DFT results

1. calcium lanthanum copper telluride CaLaCuTe₃ (Cmcm), neutral Cu self-interstitial (Cuᵢ), 36-atom cell, chemical potentials of the pure elements: r²SCAN+SOC (remark: doubtful: it includes the strain energy of another functional's geometry) formation energy 1.33 eV
2. C14 Laves phase Tc₂Sc, neutral Sc vacancy (V_Sc), 36-atom cell, Sc-rich growth conditions: DFT (PBEsol) formation energy 4.52 eV
3. TiSn3S4Se4 (Pm), neutral S interstitial, 24-atom cell, from the pure elements: r²SCAN+D3(BJ) formation energy 0.71 eV
4. Ag₉BS₆ (P1), neutral S vacancy (V_S) (site 6 of 6), 32-atom cell, chemical potentials of the pure elements: r2SCAN meta-GGA formation energy 1.18 eV
5. In4NP3 (P3m1), neutral P vacancy (site 3 of 3), 32-atom cell, from the pure elements: DFT (PBEsol) (remark: doubtful) formation energy 1.89 eV
6. cesium silver gold selenide CsAgAu₂Se₂ (C2/m), neutral Ag vacancy (V_Ag), 36-atom cell, chemical potentials of the pure elements: HSE06 hybrid DFT (remark: doubtful: it includes the strain energy of another functional's geometry) formation energy 1.41 eV
7. Ag₂P₂O₇ (C2/m), neutral O vacancy (V_O) (site 2 of 3), 33-atom cell, chemical potentials of the pure elements: BLYP (remark: doubtful: it includes the strain energy of another functional's geometry) formation energy 2.31 eV
8. Ca-Zn-Ga-Al compound Ca₂Zn₃Ga₄Al (P-4m2), neutral Ca vacancy (V_Ca), 40-atom cell, chemical potentials of the pure elements: DFT (PBEsol) (remark: doubtful) formation energy 2.91 eV
9. Ba-Sr compound Ba₅Sr₄ (I4/mmm), neutral Sr vacancy (V_Sr), 27-atom cell, Ba-rich growth conditions: OFR2 (remark: doubtful: it includes the strain energy of another functional's geometry) formation energy 0.97 eV
10. Ba-Ag compound Ba₅Ag₃ (Fmmm), neutral interstitial He atom (Heᵢ), 32-atom cell, Ba-rich growth conditions: r²SCAN+D4 formation energy 0.68 eV
11. montebrasite (LiHAlPO₅), neutral Al vacancy (V_Al) (site 2 of 2), 36-atom cell, chemical potentials of the pure elements: HSE06 hybrid DFT (remark: doubtful: it includes the strain energy of another functional's geometry) formation energy 14.73 eV
12. strontium silver selenide SrAg₅Se₄ (Immm), neutral Se vacancy (V_Se) (6-fold site), 30-atom cell, chemical potentials of the pure elements: HSE06 hybrid DFT (remark: doubtful: it includes the strain energy of another functional's geometry) formation energy 1.56 eV